Simulation summary

- indiffusion of atomic boron at the cobalt/silicon-terminated CoSi(100) surface, 1.3 B atoms/nm², from its most stable site on the surface to that up to 2.15 Å deep: rev-vdW-DF2 + harmonic transition-state theory (remark: not checked against measurements; run without spin, though it may be magnetic) log10 k (k in s⁻¹) at 200 °C 6.1, log10 k (k in s⁻¹) at 300 °C 7.3, log10 k (k in s⁻¹) at 400 °C 8.1
- MoP in P-6m2, free-standing 0.48 nm thick (0001) film, 3 atomic layers, both faces P-terminated, 300 K, current along [11-20], by projection on atomic spheres: r²SCAN (remark: a lower magnetic state may have been missed) fraction of the ballistic conductance carried by layer 1 from the top (P) 23.9 %, fraction of the ballistic conductance carried by layer 2 from the top (Mo) 52.1 %
- a (100) superlattice of rutile TiO2 and HfO2, 1 and 1 cation planes in turn, stress-free, space group Cmm2, the ideal rutile cell's axes: PBEsol (remark: not checked against measurements; the cell is polar, so this may be a frozen ferroelectric's response; its symmetry isn't settled; undoped rutile TiO2 comes out much too soft) ionic polarization calculated from formal charges 22.5 μC/cm2
- Ta2Si in I4/mcm, Ta vacancy: r2SCAN + dilute-defect thermodynamics (remark: not checked against measurements) low-temperature effective formation energy at exact stoichiometry 2.71 eV
- fluorinated monoclinic HfO2(001), with 7.6 bridging F per nm², recoil ejection of O from the surface, kick along the outward normal to the O atom, which has 2 O-Hf bonds to the surface and lies 0.21 Å below the highest atom, 1.06 nm² cell at 0 K: r2SCAN+rVV10 on r2SCAN geometries (remark: not checked against measurements) neutral O removal energy at frozen geometry 9.86 eV
- low-density amorphous structure of InGaZnO4 at 5.53 grams per cubic centimetre, O atom (bonded to 1 Ga and 2 Zn; 3.01 Å from the defect) at an O vacancy holding two H (charge 0; as two H on metals; the missing O was bonded to 1 Ga and 2 Zn; nearest metals Zn at 1.7 Å, Ga at 2.2 Å, Zn at 2.6 Å, Zn at 3.3 Å and Ga at 3.7 Å): LAK on r2SCAN geometries (remark: such values missed their lab check; a learned potential made the glass; includes a lasting rearrangement of the glass) ¹⁷O C_Q 4.76 MHz
- symmetric (221)[1-10] tilt boundary of a rutile SnO2 bicrystal: r²SCAN largest interstitial void radius, measured to the nearest nucleus 2.37 Å
- ZnO (P63mc) with Sb on 2.78% of the Zn sites (1.2×10²¹ cm⁻³), periodic array of neutral dopants, at the undoped r2SCAN lattice, site symmetry 3m, no spin-orbit coupling: HSE06 on r2SCAN geometries (remark: not checked against measurements; another form is close in energy, and other methods may prefer it) EF relative to the CB edge 0.844 eV
- gas-phase dissociative electron attachment e⁻ + Co(allyl)(CO)3 → Co(CO)3 + allyl⁻: r2SCAN-D4//ωB97X-D3(BJ) (remark: not checked against measurements; the double hybrid and the other functionals disagree) minimum energy thermochemically required for the reaction at 0 K 2.06 eV
- gaseous MoCl2(NCMe)⁻, quartet, anion of: (acetonitrile)dichloromolybdenum: ωB97X-D3(BJ) (remark: a ground state's spin is unsure) charge on the Mo atom from Hirshfeld population analysis (HPA) 0.36 e, Hirshfeld charge per Cl atom -0.43 e, Hirshfeld charge on the acetonitrile ligand -0.50 e, net Hirshfeld spin population at the Mo site 2.65, integrated spin density on each Cl atom (Hirshfeld partitioning) 0.12, Hirshfeld spin population on the acetonitrile ligand 0.10
- an isolated pair of neutral Br and Ta atoms, lowest electronic state found, relative to the separate atoms: scalar-relativistic MP2 (remark: not checked against measurements) interaction energy at a separation of 0.6 Å 1579.8 eV, interaction energy at a separation of 0.7 Å 876.8 eV, interaction energy at a separation of 0.8 Å 519.8 eV, interaction energy at a separation of 0.9 Å 321.1 eV, interaction energy at a separation of 1 Å 202.5 eV
- Cu2O(100) with 5.6 bridging OH per nm² (a model of copper's native oxide), reaction [C4H9O3P]H* + MoCl5 → [C4H9O3P]MoCl4* + HCl at a full inhibitor layer of butylphosphonic acid (bound by BuPO3H2 + OH* → PC4H10O3* + H2O; 5.6 per nm²), 1.43 nm² cell, gas at 10 Pa: transition-state theory on HSE06-D3(BJ)//r2SCAN+rVV10 (remark: not checked against measurements; from a constrained structure, not a true saddle; with estimated vibrations) decadic logarithm of the reaction probability per incident molecule at 400 °C -35.8
- bare W(110) surface, reaction [S]* + Hf(NEtMe)4 → NEtMe* + [S]Hf(NEtMe)3* (Hf(NEtMe)4 = tetrakis(ethylmethylamido)hafnium) at a full inhibitor layer of butanethiol (bound by BuSH → C4H9* + S* + ½ H2; 2.7 per nm²), 1.48 nm² cell, gas at 10 Pa: transition-state theory on rev-vdW-DF2//r2SCAN+rVV10 (remark: not checked against measurements; an unconfirmed saddle; its electronic state is in doubt; the product can fall back, so it assumes a further step that takes 1 s; with estimated vibrations) log10 of net reaction events per site per second at 150 °C, disregarding competing reactions -16.2, log10 of net reaction events per site per second at 250 °C, disregarding competing reactions -17.0, log10 of net reaction events per site per second at 350 °C, disregarding competing reactions -17.5
- H/Si0.5Ge0.5(100)-(2×1) at a coverage of one H on each dimer atom, etch step (*Si)2SiF2 + HF(g) → (*Si)SiF3 + *SiH (HF breaking the Si-Si back bond; once the site has reacted with 1 HF), at the Si that starts bonded to F at 1.60, F at 1.61, Si at 2.34 and Si at 2.35 Å, whose 2.35 Å bond breaks, 1.22 nm² cell: r2SCAN+rVV10 (remark: one random arrangement of the alloy) Δμ⊥ per cell (initial surface → TS, outward positive) -0.07 e Å, Hirshfeld charge on the reacting F atom at the transition state -0.10 e, Hirshfeld charge on the reacting H atom at the transition state 0.06 e, shift in the cell's outward dipole moment in the adsorbed-product state, referenced to the surface before the step -0.07 e Å
- rutile (TiO2), O vacancy defect (Vac_O), charge 0, spin 1, about C1 symmetry, nucleus: Ti with 6 O at 1.98 to 2.05 Å, 5.45 Å from the atom with the most spin: HSE06 (remark: not checked against measurements) e²qQ/h of ⁴⁷Ti 33.9 MHz, ηQ 0.16
- P substitution for Si at the (011) TB of C54 TiSi2, most stable site, one solute atom per 1.13 nm², with a the shortest axis and c the longest: r²SCAN closest P-Si separation at the solute atom 2.46 Å, closest P-Ti separation at the solute atom 2.50 Å, QTAIM charge of the P solute -1.19 e, volume of the Voronoi polyhedron around the P solute 14.2 Å3
- Sr-site-substituted SrTiO3 in the perovskite structure (4 Ba per 8 f.u.), one quasi-random cell, (001) film clamped to the lattice of LaNiO3, space group P42mc: PBEsol (remark: not checked against measurements; functionals give different forms of the perovskite cell; for one orientation of the dopants) lowest Γ-point optical phonon frequency (40-atom cell, no LO-TO splitting) 76 1/cm, maximum optical phonon frequency at Γ (40-atom cell, LO–TO splitting neglected) 835 1/cm
- Cu(CH3N(CH3)CH2C(CH3)O)(dmap) adsorbed on Al-terminated θ-CuAl2(001), dmap: 1-dimethylamino-2-propoxide: optB88-vdW//rev-vdW-DF2 (remark: the same calculation in rev-vdW-DF2 missed its lab check; a bond is so stretched that an adsorbate may be little more than its pieces; some starts fell apart, so it may be short-lived) reaction energy of formation from solid copper and the gases CH4, H2O, NH3 and H2 5.58 eV
- Si(100)-(2×1), with one H on each dimer atom, reaction Si-H* + SiH3(NSi2H6) → Si-SiH3* + disilazane (ligand exchange on a hydrogen-ended surface), 1.18 nm² cell: transition-state theory on RPBE//r2SCAN+rVV10 (remark: not checked against measurements) log10(r/s⁻¹) per free site from the gas at 1 Torr and 100 °C -29.0, log10(r/s⁻¹) per free site from the gas at 1 Torr and 200 °C -22.9, log10(r/s⁻¹) per free site from the gas at 1 Torr and 300 °C -18.9, log10(r/s⁻¹) per free site from the gas at 1 Torr and 400 °C -16.0
- polar Pca2₁ Hf0.5Zr0.5O2 containing Mg on 3.12% of cation sites together with compensating O-site vacancies on 1.56% of O sites, (001) film at -2% biaxial strain, one quasi-random Zr16Hf15MgO63 cell, uniform polarization reversal with the polar and spacer layers swapping roles: r²SCAN (remark: not checked against measurements) ferroelectric switching barrier 62.0 meV per formula unit, total energy change on polarization reversal with the dopant configuration frozen 24.4 meV per formula unit, spontaneous polarization Ps (half the switched charge along c) 54.9 μC/cm2
- YAgPb in P-62m, #189, r2SCAN structure: LAK Sharvin conductance per unit area through the (0001) plane 0.0912 ×10¹⁵ S/m², Sharvin conductance per unit area through the (10-10) plane 0.0531 ×10¹⁵ S/m², Sharvin conductance per unit area through the (11-20) plane 0.0529 ×10¹⁵ S/m², Sharvin conductance per unit area through the (10-11) plane 0.0844 ×10¹⁵ S/m²
- surface reaction cyclo[CCCH2CH2CHCHCHCH2](ads) → cyclo[CCCH2CH2CCHCHCH2](ads) + H(ads) on Rh(211): rev-vdW-DF2 (remark: this method missed its lab check) activation energy (Ea) relative to the adsorbed reactant state 0.83 eV
- ZnO, Li-S pair (Li_i–S_O), charge +1, atom: Zn with 3 O at 1.90 to 2.03 Å, 1 S at 2.27 Å and 1 Li at 2.45 Å, 2.3 Å from the defect: HSE06 ΔSCF on r2SCAN geometries (remark: such values missed their lab check, which had only other elements) EB(Zn 2p) − EB(Zn 2p, perfect crystal) 0.85 eV
- Al3Sc(221) surface, L12 structure, unreconstructed, vicinal to (111), lowest-energy edge termination in PBEsol at midway chemical potentials, whose least coordinated atom is Sc with 7 neighbours, with 0.33 more Sc atoms per period than the crystal and its terraces would have: RPBE on rescaled PBEsol geometries (remark: not checked against measurements) surface formation energy (chemical potentials midway between the pure elements' limits) 1.26 J/m^2
- a-Ga-Zn-O (Ga:Zn = 5:1) containing an H_i defect, mean over samples: HSE06 (relaxed in HSE06) + transition-state theory with r2SCAN prefactors (remark: a learned potential made the glass; the activation energy is too high, to judge by measurements) activation energy of diffusion for the defect in the +1 charge state, 100–400 °C 1.34 eV
- methylated amorphous SiO2 (a model of SiOCH), with 2.8 Si-CH3 and 1.4 OH per nm², reaction RuCpEt(CO)2 → Ru(C5H5)Et(CO)* + CO (RuCpEt(CO)2 = dicarbonyl(cyclopentadienyl)(ethyl)ruthenium), 1.45 nm² cell: optB88-vdW//r2SCAN+rVV10 (remark: r2SCAN+rVV10 missed its lab check on barriers; one patch of a glass that a learned potential made; the slab may have a lower form) activation energy from the adsorbed state 2.10 eV, ETS relative to the separated reactants 1.11 eV
- gaseous RhS⁺, quintet, cation of: rhodium monosulfide: PBE0-D3(BJ)//ωB97X-D3(BJ) (remark: the singlet is spin-contaminated, so the true gap may differ much) E(singlet) − E(quintet) 0.45 eV
- polar Pca2₁ HfO2 containing Sc on 6.25% of cation sites together with compensating O-site vacancies on 1.56% of O sites, (111) film at +2% biaxial strain, one quasi-random Hf30Sc2O63 cell, single domain, axis 1 the long one and 3 along the polarization as counted from fluorite: PBEsol (remark: not checked against measurements) elastic constant C11 304 GPa, elastic constant C22 368 GPa, elastic constant C33 373 GPa, elastic constant C23 114 GPa, elastic constant C13 84 GPa, elastic constant C12 111 GPa
- amorphous HfF4, reaction Hf(py)* + pyridine(g) → Hf(py)2* (py = pyridine) at a top Hf atom (originally bonded to 6 F), 1.39 nm² cell: HSE06-D3(BJ)//r2SCAN+rVV10 (remark: not checked against measurements; a state may be metastable; one site of one small amorphous model) reaction energy for uptake of the ligand -0.96 eV
- slab model of the tetragonal ZrO2 (112) surface (P42/nmc, free-standing, 8 cation layers), indexed on a 3.6 × 3.6 × 5.2 Å cell, 2×1 cell, bare: r2SCAN+rVV10 (remark: this method missed its lab check; it may have no barrier to the lower form; only metastable) cation layer 1–2 spacing change vs. bulk (layer 1 at surface, avg. of both sides) -16.2 %, cation layer 2–3 spacing change vs. bulk (layer 1 at surface, avg. of both sides) 9.8 %, cation layer 3–4 spacing change vs. bulk (layer 1 at surface, avg. of both sides) -2.0 %, cation layer 4–5 spacing change vs. bulk (layer 1 at surface, avg. of both sides) 1.1 %
- yttrium–osmium neutral-atom pair in isolation, lowest electronic state found, spin-unrestricted: scalar-relativistic r2SCAN ⟨S^2⟩ at 0.35 Å separation 1.32, ⟨S^2⟩ at 0.4 Å separation 3.77, ⟨S^2⟩ at 0.45 Å separation 0.76, ⟨S^2⟩ at 0.5 Å separation 0.75, ⟨S^2⟩ at 0.6 Å separation 0.75, ⟨S^2⟩ at 0.7 Å separation 0.75
- H3O⁺-promoted hydrolysis of the Ge-F bond of [GeF4-F]⁻ in water, 3 further explicit waters, etchant at 1 mol/L, associative path: ωB97M-V/SMD//B3LYP-D4 (remark: this method missed its lab check) Gibbs energy change ΔG for forming the prereaction complex from the separated reactants at 25 °C 26.8 kJ mol⁻¹, relative Gibbs energy of the intermediate adduct (25 °C, separated reactants taken as zero) 2.9 kJ mol⁻¹, G(TS2) − ΣG(isolated reactants) for Ge–F bond breaking with 2 H transfers at 25 °C 57.2 kJ mol⁻¹, relative Gibbs energy of the post-reaction complex (25 °C, separated reactants as zero) 16.5 kJ mol⁻¹